DD-PBE0 predicts that one Cl atom replacing one O atom in a-InGaZnO<sub>4</sub> at a reduced density of 5.53 g/cm³ (where the host O had bonds of 1.87 Å to Ga and 2.11, 2.24 and 2.42 Å to In, Fermi level at the bottom of the conduction band, with respect to 1/2 Cl<sub>2</sub> and 1/2 O<sub>2</sub>) (remark: a learned potential made the glass; not checked against measurements; one site in one model) has an E<sub>f</sub> (q = -1) of 3.19 eV.
rev-vdW-DF2 predicts that Rh(CO)2 adsorbed on Al/Rh-terminated RhAl(110) (remark: this method missed its lab check) has a formation energy relative to Rh(s), CH<sub>4</sub>(g), H<sub>2</sub>O(g) and H<sub>2</sub>(g) of 2.24 eV.